Calculated properties

We ran r²SCAN on Cl at the Σ3 (111)[1-10] symmetric tilt grain boundary in bcc W (one solute atom per 0.70 nm²) (remark: not checked against measurements) and found that its ΔE_seg,FS from substitutional bulk W, minimum-energy site on either fracture surface, negative if bound is -7.48 eV.